| Compound | Case | Functional | Shortest bond from adsorbate N to surface Mo [Å] | N-H bond length within the adsorbate [Å] |
|---|---|---|---|---|
| NH3(ads) on I-precovered Mo(321) with an I areal density of 6.3 × 10^14 cm⁻² | periodic surface cell of 1.11 square nanometres | rev-vdW-DF2 | 2.28 | 1.03 |